Calculated properties

| crystal | space group | case | method | Eg (r2SCAN starting point of G0W0) [eV] |
|---|---|---|---|---|
| orthorhombic CrSeI | Pmmn | start: r²SCAN | DFT (r2SCAN) | 0.41 |